formula & space group & case & method & remark & result \\
\hline
cubic boron arsenide & F-43m, No. 216 & phosphorus atom occupying an arsenic lattice site, neutral & r2SCAN + T-matrix and Boltzmann transport & this method missed its lab check & lattice thermal conductivity κ_L (300 K, 1e17 defects/cm³) 1440 W m-1 K-1; κ_ph (T = 300 K, n_def = 1 × 10¹⁸ cm⁻³) 1320 W m-1 K-1; phonon thermal conductivity at room temperature and a defect density of 1 × 10¹⁹ cm⁻³ 788 W m-1 K-1; lattice thermal conductivity at room temperature for a defect concentration of 1 × 10²⁰ cm⁻³ 263 W m-1 K-1; lattice thermal conductivity κ_L (300 K, 1e21 defects/cm³) 96.1 W m-1 K-1 \\
a 5-atom Rh cluster on monolayer MoS2 & - & lowest flat-lying form & r2SCAN+rVV10 & - & min. d(Rh–Rh), intracluster 2.93 Å; minimum distance to surface S atoms 2.14 Å; Bader net charge on the supported cluster (positive = electron-deficient) 0.68 e; μ_spin(cluster), Hirshfeld 0.7 μ_B; E_adh, frozen free-cluster reference (positive = bound) 10.21 eV \\